According to DFT-r2SCAN, carbon at the Σ5 (310)[001] symmetric tilt grain boundary in bcc tungsten (most stable interstitial site, one solute atom per 0.79 nm²) (remark: this method missed its lab check) has a solute segregation energy, referenced to an interstitial site in bulk W (negative values favour segregation) of -2.88 eV.